When ordered Sn0.5Si0.5Ge2C [Pm] is calculated with PET-OMat-S (machine-learned potential), the formation energy from the elements is 0.5 eV per atom.
When Zr5Te2S2 [C2/m] is calculated with r²SCAN, the formation energy from the elements is -1.2 eV per atom.
We ran PET-OMAD-S (machine-learned potential) on ordered Zr0.5Ti2.5Sn [Pmm2] and found that its formation energy from the elements is -0.3 eV per atom.
When Ta3Ru2Al [P4/mmm] is calculated with PBEsol, the formation energy from the elements is -0.2 eV per atom.
When Ca3AuIn3SiGe [P-6] is calculated with optB86b-vdW (remark: doubtful: it includes the strain energy of another functional's geometry), the formation energy from the elements is -0.6 eV per atom.
When NiAuBi3 [P2_1/m] is calculated with MACE-MPA-0 (machine-learned potential), the formation energy from the elements is -0.1 eV per atom.
When RbMn3Cr2S8 [C2/m] is calculated with SOGGA11 (remark: doubtful: it includes the strain energy of another functional's geometry), the formation energy from the elements is -0.6 eV per atom.
When V3SiC [Pnma] is calculated with rev-vdW-DF2 (remark: doubtful: it includes the strain energy of another functional's geometry), the formation energy from the elements is -0.6 eV per atom.
When Al12CoNi2 [C2/m] is calculated with r²SCAN, the formation energy from the elements is -0.2 eV per atom.
When TaWN2 [Pc] is calculated with optB88-vdW (remark: doubtful: it includes the strain energy of another functional's geometry), the formation energy from the elements is -0.8 eV per atom.
When MoRh4Pt4 [I4/mmm] is calculated with SOGGA (remark: doubtful: it includes the strain energy of another functional's geometry), the formation energy from the elements is -0.2 eV per atom.
When AlB3N2P2 [Cm] is calculated with LDA (remark: doubtful: it includes the strain energy of another functional's geometry), the formation energy from the elements is -0.4 eV per atom.
We ran PBEsol on ScTi2Ga4 [I4/mmm] and found that its formation energy from the elements is -0.6 eV per atom.
When Ba8SbAs3H4 [I4mm] is calculated with mBEEF (remark: doubtful: it includes the strain energy of another functional's geometry), the formation energy from the elements is -1.0 eV per atom.
We ran r²SCAN on HfTiNiSi2 [I-4m2] and found that its formation energy from the elements is -0.5 eV per atom.
We ran PET-OMat-S (machine-learned potential) on Sr2Ni3 [Immm] and found that its formation energy from the elements is 0.0 eV per atom.
We ran vdW-DF3-opt2 on GeAsF5 [P1] and found that its formation energy from the elements is -2.2 eV per atom.
We ran MACE-MPA-0 (machine-learned potential) on Nb5Pd4As4 [I4/m] and found that its formation energy from the elements is -0.5 eV per atom.
When SrPt3Si2 [P6/mmm] is calculated with PBEsol, the formation energy from the elements is -0.9 eV per atom.
When Hf6In5Sb [Cmmm] is calculated with mBEEF (remark: doubtful: it includes the strain energy of another functional's geometry), the formation energy from the elements is -0.3 eV per atom.
When CsIrS2 [P6_3/mmc] is calculated with PET-MAD-S 1.6 (machine-learned potential), the formation energy from the elements is -0.8 eV per atom.
When SnPb2CdS4 [P4/mmm] is calculated with r²SCAN, the formation energy from the elements is -0.6 eV per atom.
When NiRhCo8Pt [Cm] is calculated with r²SCAN, the formation energy from the elements is 0.0 eV per atom.
We ran r²SCAN+rVV10 on FeTi2Si2 [C2/m] (remark: doubtful: it includes the strain energy of another functional's geometry) and found that its formation energy from the elements is -0.7 eV per atom.